First-principles data

WMoN2 [P-3m1], +1.5% uniaxial strain along [1-100] by DFT-PBEsol => mean transverse strain ε<sub>trans</sub> -0.371 %
In2AlP3 [P3m1], +1.6% uniaxial strain along [0001] by DFT-PBE => mean transverse strain ε<sub>trans</sub> -0.337 %
tetragonal HgK<sub>2</sub>O<sub>2</sub> [I4/mmm], -1% [110] uniaxial strain by DFT-PBEsol => mean transverse strain ε<sub>trans</sub> 0.158 %
HfZr2N3 [P-3m1], -1.2% uniaxial strain along [11-20] by DFT-r2SCAN => mean transverse strain ε<sub>trans</sub> 0.354 %
tetragonal SnTiBa<sub>2</sub>O<sub>6</sub> [P4mm], +1.5% [110] uniaxial strain by DFT-PBEsol => mean transverse strain ε<sub>trans</sub> -0.415 %
LiVO2 [R-3m], -3% uniaxial strain along [0001] by DFT-PBEsol => mean transverse strain ε<sub>trans</sub> 0.626 %
tetragonal TiZrBa<sub>2</sub>O<sub>6</sub> [P4/mmm], +3% [110] uniaxial strain by DFT-PBEsol => mean transverse strain ε<sub>trans</sub> -0.657 %
trigonal AlCuAg [P3m1], +1.2% [0001] uniaxial strain by DFT-PBEsol => mean transverse strain ε<sub>trans</sub> -0.343 %
matlockite PbFCl, -3% [001] uniaxial strain by DFT-PBEsol => mean transverse strain ε<sub>trans</sub> 1.111 %
trigonal CdZn<sub>2</sub>Mg<sub>3</sub>S<sub>3</sub>Se<sub>3</sub> [P31m], -2.4% [0001] uniaxial strain by DFT-PBEsol => mean transverse strain ε<sub>trans</sub> 0.723 %
hexagonal WTaSe<sub>4</sub> [P-6m2], +0.75% [11-20] uniaxial strain by PBE+D3(BJ) => mean transverse strain ε<sub>trans</sub> -0.192 %
trigonal AlIn<sub>2</sub>Sb<sub>3</sub> [P3m1], +2% [11-20] uniaxial strain by DFT (LDA) => mean transverse strain ε<sub>trans</sub> -0.558 %
beta-germanium nitride [P6<sub>3</sub>/m], +0.8% [0001] uniaxial strain by DFT-PBE => mean transverse strain ε<sub>trans</sub> -0.156 %
trigonal NiPtCo [P3m1], +1.5% [11-20] uniaxial strain by DFT-PBEsol => mean transverse strain ε<sub>trans</sub> -0.435 %
trigonal ordered GaSe<sub>0.5</sub>S<sub>0.5</sub> [P3m1], -1% [1-100] uniaxial strain by PBE+D3(BJ) => mean transverse strain ε<sub>trans</sub> 0.244 %
Mg₃SSeTe [P3m1, No. 156], uniaxial strain ε = +1% along [112̄0] by DFT-PBE => mean transverse strain ε<sub>trans</sub> -0.326 %
trigonal Zn<sub>2</sub>MgO<sub>3</sub> [P3m1], -2% [1-100] uniaxial strain by DFT-PBEsol => mean transverse strain ε<sub>trans</sub> 0.736 %
rhombohedral Ge<sub>5</sub>Si<sub>9</sub> [R3m], +0.75% [0001] uniaxial strain by DFT-PBE => mean transverse strain ε<sub>trans</sub> -0.112 %
trigonal zinc sulfide [P3m1], -1.2% [0001] uniaxial strain by DFT-PBEsol => mean transverse strain ε<sub>trans</sub> 0.323 %
tetragonal ordered Sn<sub>1.5</sub>Ge<sub>0.5</sub>C [I-4m2], -2% [110] uniaxial strain by DFT-PBEsol => mean transverse strain ε<sub>trans</sub> 0.715 %
hexagonal Mo<sub>2</sub>TaC<sub>3</sub> [P-6m2], -0.8% [0001] uniaxial strain by DFT-PBE => mean transverse strain ε<sub>trans</sub> 0.161 %
GeSb2Te4 [R-3m], +2% uniaxial strain along [1-100] by DFT-PBEsol => mean transverse strain ε<sub>trans</sub> -0.791 %
trigonal ScGe<sub>2</sub>SbSe<sub>5</sub> [P3m1], +3% [1-100] uniaxial strain by rev-vdW-DF2 => mean transverse strain ε<sub>trans</sub> -0.696 %